Q: What does DFT-LDA give for tetragonal Ag₃Ti (No. 139)?
A: The net magnetic moment is 0.08 μB/atom.

Q: What does GGA-PBEsol give for orthorhombic GaLi₂ (No. 63) (uniaxially strained by +1% along [010])?
A: The lowest optical phonon at the zone centre (negative if imaginary) is 73.89 cm⁻¹.

Task: estimate the r²SCAN result for monoclinic ZrMg₂O₄ (No. 12).
Answer: formation energy -3.21 eV/atom

Task: estimate the DFT-LDA result for orthorhombic HgP₂ (No. 33).
Answer: calculated band gap 1.05 eV

Q: What does vdW-DF2 give for hexagonal AlAu₂Ti (No. 194)?
A: The volume is 19.1 Å³/atom.

Q: What does HSE give for rhombohedral Ga₂CaAs₂ (No. 166)?
A: The calculated smallest direct gap is 0.444 eV.

Q: What does SG4 give for orthorhombic Sn₂CoY (No. 63)?
A: The density of states within about 0.2 eV of the Fermi level is 0.516 states/eV per atom.

Task: estimate the r²SCAN+D3(BJ)-ATM result for rhombohedral ordered InSe₀.₇₅S₀.₂₅ (No. 160) (uniaxially strained by -0.5% along [112̄0]).
Answer: calculated band gap 0.95 eV